TaRhP (Pnma): theory against experiment

### Band gap
| source | value | notes |
|---|---|---|
| DFT-PBEsol | 0.00 eV | calculated |
| rev-vdW-DF2 | 0.00 eV | calculated |
| vdW-DF2 | 0.00 eV | calculated |
| DFT (r2SCAN) | 0.00 eV | calculated |
| HISS | 0.00 eV | calculated |
| r2SCAN+D3(BJ)-ATM | 0.00 eV | calculated |
| TASK | 0.00 eV | calculated |
| optB86b-vdW | 0.00 eV | calculated |
| hybrid DFT (HSE06) | 0.00 eV | calculated |
| r2SCAN+rVV10 | 0.00 eV | calculated |
| r2SCAN+SOC | 0.00 eV | calculated |
| lab | 0 eV | C37 (Co2Si type), a metal, no gap |